{"compound": "SrTiO3", "system": "Cl migration by the interstitial mechanism, tetragonal, charge +1", "method": "RPA+ on r²SCAN's orbitals", "remark": "this method missed its lab check", "migration barrier (in all three dimensions) [eV]": 1.70}
{"compound": "ZnTe", "space_group": "F-43m", "system": "O migration by the interstitial mechanism, zinc-blende, charge -2", "method": "HSE06", "migration barrier (in all three dimensions) [eV]": 1.87}
{"compound": "rutile O₂Ti", "system": "migration of the sodium interstitial, 1+ charge state", "method": "HSE06", "remark": "this method missed its lab check", "migration barrier (along [0 0 1]) [eV]": 0.28}
{"compound": "Ba₂CrNbS₆", "space_group": "C2/m, No. 12", "system": "migration of the barium interstitial, ion charge: 2, path: the easiest", "method": "r²SCAN on a learned potential's paths", "migration barrier [eV]": 1.26}
{"compound": "4H-CSi", "system": "migration of the phosphorus interstitial, 1- charge state", "method": "HSE06", "remark": "this method missed its lab check", "migration barrier (within the (0 0 1) plane) [eV]": 1.41}
{"compound": "rhombohedral FOY", "system": "migration of the argon interstitial, neutral charge state", "method": "HSE06", "migration barrier (within the (0 0 1) plane) [eV]": 0.84}
{"compound": "hexagonal BN", "system": "migration of the antimony interstitial, 1+ charge state, unpaired electrons: 2", "method": "r2SCAN", "migration barrier (within the (0 0 1) plane) [eV]": 0.01}
{"compound": "zinc blende AsB", "system": "boron-vacancy-assisted migration of boron-site titanium, 2- charge state", "method": "HSE06", "remark": "In r2SCAN, at the lowest form, the triplet lies only +0.22 eV from the closed shell before it relaxes, and it has a path only in the smaller cell", "migration barrier (in all three dimensions) [eV]": 3.83}
{"compound": "HfO2", "system": "C migration by the interstitial mechanism, monoclinic, charge +4", "method": "RPA+ on HSE06's orbitals", "remark": "this method missed its lab check", "migration barrier (along [0 0 1]) [eV]": 0.70}
{"compound": "bixbyite O₃Y₂", "system": "migration of the titanium interstitial, 4+ charge state", "method": "CCSD(T) embedded in RPA+", "remark": "r2SCAN's barrier changed by -0.51 eV from the smaller supercell to the larger, so it may not be converged in the cell's size; r2SCAN's value in the smaller cell, where this and the later corrections are taken, differs from the larger cell's by 0.52 eV; this method missed its lab check", "migration barrier (in all three dimensions) [eV]": 1.83}
{"compound": "Al2O3", "system": "S migration by the interstitial mechanism, corundum, charge -2", "method": "CCSD(T) embedded in RPA+", "remark": "this method missed its lab check", "migration barrier (in all three dimensions) [eV]": 2.39}
{"compound": "α-quartz O₂Si", "system": "oxygen-vacancy-assisted migration of oxygen-site carbon, neutral charge state, unpaired electrons: 2", "method": "HSE06", "remark": "The r2SCAN search in the smaller supercell gave a path whose top lies 0.2 eV above this path's highest saddle in that same cell; this method missed its lab check", "migration barrier (in all three dimensions) [eV]": 4.55}
{"compound": "MoS2", "system": "Co migration by the interstitial mechanism, bulk 2H, charge +1, unpaired electrons: 2", "method": "HSE06", "remark": "this method missed its lab check", "migration barrier (within the (0 0 1) plane) [eV]": 0.37}
{"compound": "wurtzite BeO", "system": "beryllium-vacancy-assisted migration of beryllium-site lithium, 3- charge state", "method": "HSE06", "remark": "The guest and the vacancy have formal charges of one sign, so they may repel, and be kept together only by the definition", "migration barrier (within the (0 0 1) plane) [eV]": 1.71, "top of the highest hop in which the guest moves [eV]": 0.86}
{"compound": "Si", "system": "O migration by the interstitial mechanism, diamond-cubic, charge 0", "method": "HSE06", "remark": "At the highest saddle the closed shell isn't the lowest electronic state; In earlier runs, with structures that HSE06 relaxed itself, its barrier was 2.77 eV, so r2SCAN's may not suit this or the later methods", "migration barrier (in all three dimensions) [eV]": 2.87}
{"compound": "monoclinic LaTaO4", "space_group": "P21/c", "system": "O migration by the vacancy mechanism, charge: -2, path: the easiest", "method": "HSE06 on a learned potential's paths", "migration barrier [eV]": 0.43}
{"compound": "α-quartz GeO₂", "system": "migration of the carbon interstitial, 4+ charge state", "method": "HSE06", "remark": "r2SCAN's barrier changed by +0.40 eV from the smaller supercell to the larger, so it may not be converged in the cell's size; In r2SCAN a form with the displaced host atom further from the guest, or the host further rearranged, lies up to 0.3 eV below the lowest compact form", "migration barrier (in all three dimensions) [eV]": 1.59}
{"compound": "hexagonal La₂O₃", "system": "oxygen-vacancy-assisted migration of oxygen-site fluorine, 3+ charge state", "method": "RPA+ on r²SCAN's orbitals", "remark": "The guest and the vacancy have formal charges of one sign, so they may repel, and be kept together only by the definition; this method missed its lab check", "migration barrier (within the (0 0 1) plane) [eV]": 0.72}
{"compound": "rock salt ClK", "system": "vacancy-mediated chlorine self-diffusion, 1+ charge state", "method": "RPA+ on HSE06's orbitals", "migration barrier (one hop, over the shortest distance, 4.45 Å) [eV]": 0.73}
{"compound": "ordered zinc blende Si₀.₅Ge₀.₅", "system": "migration of the hydrogen interstitial, 1- charge state", "method": "HSE06", "migration barrier (in all three dimensions) [eV]": 0.89}
{"compound": "β-N₄Si₃", "system": "migration of the boron interstitial, 1+ charge state", "method": "RPA+ on HSE06's orbitals", "remark": "this method missed its lab check", "migration barrier (along [0 0 1]) [eV]": 0.92}
{"compound": "diamond-cubic C", "system": "migration of the copper interstitial, neutral charge state, unpaired electrons: 1", "method": "r2SCAN", "migration barrier (in all three dimensions) [eV]": 0.24}
{"compound": "ordered Ga₀.₂₅Al₀.₇₅Sb", "space_group": "P-43m, No. 215", "system": "vacancy-mediated aluminum self-diffusion, ion charge: 3, path: the easiest", "method": "r²SCAN+rVV10 on a learned potential's paths", "migration barrier [eV]": 1.71}
{"compound": "zinc blende SZn", "system": "migration of the germanium interstitial, neutral charge state", "method": "CCSD(T) embedded in RPA+", "remark": "this method missed its lab check", "migration barrier (in all three dimensions) [eV]": 0.62}